With r2SCAN-D4//ωB97X-D3(BJ), we obtain for the gas-phase dissociative electron attachment e⁻ + CF3CF2CHF2 → n-C3F7 + H⁻ (parent molecule: 1,1,1,2,2,3,3-heptafluoropropane) (remark: not checked against measurements) a reaction threshold energy from thermochemistry at 0 K of 3.40 eV. Calculations on LiCo6Ge6 (space group P6/mmm) (r2SCAN structure) with r2SCAN + spin-orbit coupling + Boltzmann transport with a constant mean free path (remark: not checked against measurements) yield a three-axis-averaged transverse orbital Δρ/ρ(0) at Bℓ = 100 T nm (ℓ the mean free path) of 2.3 %, a three-axis-averaged transverse orbital Δρ/ρ(0) at Bℓ = 1000 T nm (ℓ the mean free path) of 43 %, an orbital Δρ/ρ (B ∥ I, three-axis average, Bℓ = 100 T nm) of 1.3 % and an orbital Δρ/ρ (B ∥ I, three-axis average, Bℓ = 1000 T nm) of 26 %. With PBEsol on HSE06 geometries, we obtain for the complex formed by C substituting for O and C substituting for O in beta-Ga2O3 (charge -1, spin 1/2, on the O site with 3 Ga at a mean 1.87 Å and the O site with 3 Ga at a mean 1.87 Å, about C2h symmetry, nucleus: O with 3 Ga at 1.83 to 1.95 Å, 3.13 Å from the atom with the most spin, mean of 4 alike) an a_iso(¹⁷O) of -12.3 MHz, an anisotropic ¹⁷O hyperfine coupling constant b (A∥ = a + 2b) of -3.41 MHz, a quadrupolar coupling constant χ of oxygen-17 of 6.62 MHz and a Voronoi spin population of the atom of 0.022 electrons. With harmonic transition-state theory on optB88-vdW//rev-vdW-DF2, we obtain for B–C bond cleavage (BC* → B* + C*) on the (10-15) face of Ru (remark: the same calculation in rev-vdW-DF2 missed its lab check on barriers) a lg(k_fwd/s⁻¹) at 200 °C of 1.2, a lg(k_fwd/s⁻¹) at 300 °C of 3.2, a lg(k_fwd/s⁻¹) at 400 °C of 4.6 and a log10 of the reverse reaction rate per site in s⁻¹ at unit coverages and 300 °C of 2.7. With ωB97X-D3(BJ), we obtain for gaseous CFClBr (name: bromochlorofluoromethyl radical) a C-F internuclear distance of 1.327 Å, a C-Cl internuclear distance of 1.706 Å, a C-Br internuclear distance of 1.874 Å, an angle subtended at C by Br and Cl of 118 degrees, an angle subtended at C by Br and F of 114 degrees and an angle subtended at C by Cl and F of 113 degrees. Calculations on Se substituting for O in rock-salt MgO (charge state 0, 1×10²⁰ defects per cm³) with r2SCAN + T-matrix and Boltzmann transport (remark: this method missed its lab check) yield a κL reduction at 300 K of 31 % and an increase in inverse thermal conductivity at 300 K of 8.3 m K/kW. Calculations on F2 adsorbed on bare Cu(111) (coverage 1.14 per nm², reacted: split into 2 × F (on Cu), 1 F-F bond opened) with r2SCAN+rVV10 yield a non-local dispersion part of the adsorption energy of -0.16 eV. Calculations on [Mn(C3H4N2)(OH)(H2O)4]⁺ in aqueous solution (octahedral, sextet, ligand bound by 1 ring N, protonated at ring N; ligand, in any protonation state: pyrazole) with B3LYP-D4/C-PCM with no outer waters yield a length of the O–H bond to the most positive H atom of 0.971 Å, a vibrational ZPE of 470.4 kJ/mol and a Mn coordination number of 6. With r²SCAN, we obtain for Zn_Ga at the (0001) I1 stacking fault in GaN (space group P63mc) (charge state -1) a Bader charge of Zn at the site nearest the fault plane of 1.12 e, a d_min(Zn–X) at the site nearest the fault plane, X = any neighboring atom of 2.018 Å, a Q_Bader(Zn), far from the fault of 1.12 e and a Zn nearest-neighbour distance far from the fault plane of 2.019 Å. Calculations on P substituting for C in 3C-SiC (at the chemical-potential limit giving the lowest formation energy, Δμ(P) = -0.11 eV, Δμ(C) = -0.34 eV (elemental references)) with r2SCAN with HSE06 band edges (remark: not converged with the cell's size; not checked against measurements) yield a formation energy at the VBM for charge state +1 of -0.09 eV and a defect formation energy E^f for a mid-gap Fermi level of 1.02 eV. Calculations on a Zn atom (bonded to 4 O; 3.64 Å from the defect) at an O vacancy holding one H (charge +1; as H on metal; the missing O was bonded to 1 In and 3 Zn; nearest metals Zn at 1.9 Å, Zn at 2.0 Å, In at 2.3 Å, Zn at 2.4 Å and Zn at 3.1 Å) in amorphous In-Zn oxide (In:Zn = 1:3) with HSE06 on r2SCAN geometries (remark: such values missed their lab check; a learned potential made the glass) yield a ⁶⁷Zn NQCC (C_Q) of 18.4 MHz. With r2SCAN+rVV10, we obtain for the reaction SiH2* → SiH* + H* (decomposition of an adsorbed fragment; the group's H moves to a surface Si atom that is bonded to its site) bridging neighbouring atoms of two dimers in one row (Si and Si) on otherwise clean Si(001)-2×1 with one P atom in the nearest top site of the same kind that isn't bonded to the site (slab model with a 2.36 nm² lateral cell) (remark: this method missed its lab check on barriers) a forward reaction barrier, Ea,fwd of 1.04 eV.